Task: estimate the r2SCAN result for cesium carbonate in No. 62 (remark: elastically unstable).
Answer: elastic stiffness constant C$_{11}$ 25.0 GPa, elastic stiffness constant C$_{12}$ 18.9 GPa, elastic stiffness constant C$_{13}$ 18.7 GPa, elastic stiffness constant C$_{22}$ 53.3 GPa, elastic stiffness constant C$_{23}$ 19.5 GPa and elastic stiffness constant C$_{33}$ 37.4 GPa

Task: estimate the r2SCAN result for HfFe4Al8 in I4/mmm.
Answer: elastic stiffness constant C$_{11}$ 302 GPa, elastic stiffness constant C$_{12}$ 44.0 GPa, elastic stiffness constant C$_{13}$ 45.3 GPa, elastic stiffness constant C$_{33}$ 315 GPa, elastic stiffness constant C$_{44}$ 74.5 GPa and elastic stiffness constant C$_{66}$ 84.7 GPa

Task: estimate the r2SCAN+rVV10 result for La2Te4SeS in Amm2.
Answer: elastic stiffness constant C$_{11}$ 118 GPa, elastic stiffness constant C$_{12}$ 72.4 GPa, elastic stiffness constant C$_{13}$ 9.5 GPa, elastic stiffness constant C$_{22}$ 116 GPa, elastic stiffness constant C$_{23}$ 10.0 GPa and elastic stiffness constant C$_{33}$ 62.2 GPa

Q: What does r2SCAN give for Sr$_{4}$NiZn$_{3}$ in No. 25?
A: The elastic stiffness constant C$_{11}$ is 57.9 GPa, the elastic stiffness constant C$_{12}$ is 17.8 GPa, the elastic stiffness constant C$_{13}$ is 19.0 GPa, the elastic stiffness constant C$_{22}$ is 40.4 GPa, the elastic stiffness constant C$_{23}$ is 24.7 GPa and the elastic stiffness constant C$_{33}$ is 27.6 GPa.